DFT results

A surface S atom (bonded to H and Zn; accepting 2 H bonds from S, donating an H bond to S; level with the surface's top heavy atom; one of 2 alike) of zinc-blende ZnS(110), with one H2S for each top Zn, a third of them split into SH and H was studied in r2SCAN+rVV10 (remark: the surface is metastable, as it has a lower form), where its d(S–H) equals 1.35 angstrom, its d(S–Zn) equals 2.28 angstrom, its H···S distance as donor D in D–H···S equals 2.55 angstrom and its shortest HB length r_HB (H to acceptor, accepted from S–H) equals 2.39 angstrom.

A Ga atom (bonded to 5 O at 1.88 to 2.09 Å) in a-InGaZnO4 (low density, 5.24 g/cc) (defect-free, quenched sample 1) was studied in r2SCAN (remark: such values missed their lab check; a learned potential made the glass; the sign means little, as η is near 1), where its NQCC C_Q for Ga-71 equals 26.0 MHz and its EFG tensor asymmetry equals 0.93.